Compound	Space group	Theory	Calculated band gap [eV]
tetragonal Mg2ZrIn	P4/mmm	LDA (VWN)	0.00